r2SCAN+rVV10 predicts that a substrate-free Hf0.5Zr0.5O2 film 8 cation layers thick, cut parallel to the (-101) plane of the monoclinic P21/c crystal (Hf and Zr in alternate planes, with 3 HF taken up on each face per 35 Å² cell) (remark: not checked against measurements) has a surface stress along the cell's 5.21 Å edge (positive if tensile) of 1.97 N/m, a surface stress perpendicular to the cell's 5.21 Å edge (positive if tensile) of -0.03 N/m and a magnitude of the shear surface stress along the cell's 5.21 Å edge of 0.01 N/m.